Simulation summary

Q: What does r2SCAN+rVV10 give for Na2NiF4 (space group Cm, no. 8) (remark: the magnetic order is undecided)?
A: The highest magnetic moment on any atom is 1.71 Bohr magnetons, the Js is 0.27 T and the energy by which FM order is favored over the best competing order is 0.0 meV per magnetic atom.